Calculated properties

[DFT (PBEsol)] MoW3O12 [#25], [001] axis strained uniaxially by +3%: energy relative to the unstrained cell = 4.926 meV/atom, uniaxial stress, positive in tension = 3.568 GPa
[DFT-LDA] NbTa3C4 [#12], (001) plane strained biaxially by +3%: density of states within about 0.2 eV of the Fermi level = 0.340 states/eV per atom, energy relative to the unstrained cell = 43.08 meV/atom, mean in-plane stress, positive in tension = 20.18 GPa